| compound | symmetry | system | functional | remark | result | measured |
|---|---|---|---|---|---|---|
| LiZrRhSi | #216 | - | PBEsol+DMFT | - | largest lasting magnetic moment of any d shell in the paramagnetic regime 0.034 μ_B; max. d-shell μ_inst 1.209 μ_B | - |
| Rb₂AuF₅ | #123 | - | r2SCAN+rVV10 | doubtful | hole effective mass mh* harmonically averaged over directions 1.069 m0 | - |
| tetragonal LaVO₄ | - | +2% uniaxial strain parallel to [001] | SCAN0 | - | calculated direct gap Eg,dir 5.559 eV | - |
| NaBeBi | #194 | - | GGA-PBEsol | without LO-TO splitting | ω_max(Γ) 488 cm-1 | - |
| NaY2AgSe4 | P2/m | at 2 GPa | DD-r2SCANH | - | calculated direct gap Eg,dir 3.174 eV | - |
| K2TiH6 | P-62m | - | GGA-PBEsol | - | C13 10.52 GPa; C33 120.0 GPa; C44 20.22 GPa; Poisson's ratio νH in the Hill approximation 0.233; aggregate compressional wave velocity VP 5.913 km s⁻¹; transverse sound velocity vt of the polycrystalline aggregate 3.489 km s⁻¹ | - |
| TiZrSb | #107 | - | r²SCAN | - | ρλ perpendicular to the c-axis 19.20 10⁻¹⁶ Ω m²; c-axis resistivity–mean free path product 9.656 10⁻¹⁶ Ω m² | - |
| Se₄I₄BrCl₃ | #1 | - | rVV10 | - | incompressibility 11 GPa | - |
| TiRh₇ | #225 | (001)-plane biaxial strain: +2% | GGA-PBEsol | - | volume per atom 13.9 A^3/atom | - |
| AuAgIn₄ | #10 | in the unit cell of AuAgSn₄ | r²SCAN | - | softest optical mode frequency at q = 0 (negative if unstable) 45.05 cm-1 | - |
| 1T-HfSe₂ | #164 | - | CAM-B3LYP | - | calculated Eg 3.72 eV | band gap = 1.13 eV (CdI2 type, indirect, optical absorption) |
| KMg₄P₃ | #166 | - | HSE | - | calculated direct gap Eg,dir 2.151 eV | - |
| ZrCuSn | #187 | in the unit cell of ZrCuGa | HSE | - | DOS within ~0.4 eV of EF 0.323 states/eV per atom | - |
| LiLu₂AuO₂Te₂ | #115 | - | r²SCAN | - | volume per atom 19.1 A^3/atom | - |
| Rb₂TiCl₂Br₄ | #12 | - | PET-MAD-S 1.6+D3(BJ) (machine-learned potential) | - | incompressibility 18 GPa | - |
| Hf₃S₃Se₂Te | #146 | - | r2SCAN+D3(BJ) | without LO-TO splitting | ω_max(Γ) 298 cm-1 | - |